## H at the Σ3 (112)[1-10] symmetric tilt grain boundary in fcc Cu, one solute atom per 0.63 nm²
GGA-PBEsol results
remark: only its sign in r2SCAN was checked against measurements
Rice-Wang strengthening energy per solute atom (positive = strengthening, negative = embrittling), solute in its most stable site on either fracture surface: -0.65 eV

## the reaction TiF4* + Si* → TiF3* + SiF* on Si-terminated C49-TiSi2(021) (axes a < c < b)
harmonic transition-state theory on rev-vdW-DF2 results
remark: this method missed its lab check on barriers; DFT didn't follow the whole path
log10(kf/s⁻¹) at 200 °C, per site at unit coverages: 8.9
log10(kf/s⁻¹) at 300 °C, per site at unit coverages: 9.4
log10(kf/s⁻¹) at 400 °C, per site at unit coverages: 9.7

## baddeleyite-type hafnium(IV) oxide, interstitial Ta atom (Ta_i), net spin 0 μB at charge +5 and 1 μB at charge +4
HISS results
remark: the same atoms are lower as another defect; an unsure charge correction; the host also self-traps holes; such barriers missed their lab check, and real ones can be far lower
classical barrier to hole trapping by the defect in charge state +4, from configuration-coordinate curves: 0.78 eV
nonradiative hole capture barrier in the Marcus approximation, charge state +4 before capture: 0.69 eV

## 3C-carborundum (F-43m, cubic), Co substitutional on C (Co_C), charge +1, Co relaxed off the site, like an interstitial beside a vacancy, no free-carrier scattering, 1e20 defects/cm³
r2SCAN + T-matrix and Boltzmann transport results
remark: this method missed its lab check on dopants that give free carriers; the defect's scattering is probably a little low; may not be converged in the phonon mesh
κ_lat at 300 K with the defect modeled as a pure force-constant perturbation: 202 W/mK

## glassy HfOF2, reaction Hf* + 4 F* + 3 SiBr4(g) → Hf vacancy + HfFBr3(g) + 3 SiFBr3(g) at a top Hf atom (originally bonded to 6 F), 1.39 nm² cell
HSE06-D3(BJ)//r2SCAN+rVV10 results
remark: r2SCAN+rVV10 missed its lab check on which materials etch; one site of one small amorphous model
total reaction energy per atom removed: 1.65 eV

## tetragonal niobium monophosphide (NbP) (I41md, tetragonal), free-standing (112) slab, 1.09 nm thick,, 10 atomic layers, unlike faces with the top one Nb-terminated, 300 K, current along [11-1]
r²SCAN results
remark: not checked against measurements; magnetic here, unlike the bulk, perhaps spuriously; functionals differ widely on its moments
width-normalized ballistic conductance: 2.99 G₀/nm
ballistic conductance per unit cross-sectional area: 0.211 ×10¹⁵ S/m²
ballistic conductance per area normalized to the bulk value: 5.98
fraction of bulk conductivity at the same constant scattering time: 3.33
majority-spin ballistic conductance fraction G_maj/(G_maj + G_min): 61 %

## MoO2I2 adsorbed on the Mo(110) surface
detailed balance with unit sticking on r2SCAN+rVV10//rev-vdW-DF2 results
remark: the same calculation in rev-vdW-DF2 missed its lab check on binding energies
log10 of the desorption rate constant in s⁻¹ at 200 °C: -55.2
log10 of the desorption rate constant in s⁻¹ at 300 °C: -42.3
log10 of the desorption rate constant in s⁻¹ at 400 °C: -33.3

## a Si dangling bond (backed by three N) near the interface of Si3N4 on the polar faces of Al0.25Ga0.75N, 1.0 Å into the amorphous Si3N4 from interface 2, the N face, (000-1), of Al0.25Ga0.75N against Si3N4, total charge 0, reaction: Si• + H2O → Si-OH + H
HISS results
remark: one path at one site in one model; the released atom ends up bonded, not free; not checked against measurements
Ea (forward): 1.32 eV
reverse reaction barrier: 0.93 eV
energy difference between final and initial states, E_f − Ei: 0.39 eV